La2O3 (P-3m1), A-type structure, in shear on (10-11) along [-12-10], other stresses relaxed by r²SCAN (remark: the indices depend on the axes' setting, which may be turned 180° about c from the usual one) -> min. La-O distance at max. stress (neighbors defined at zero strain) 2.37 Å, d_max(La–O) at peak stress over pairs that are neighbors at zero strain 3.53 Å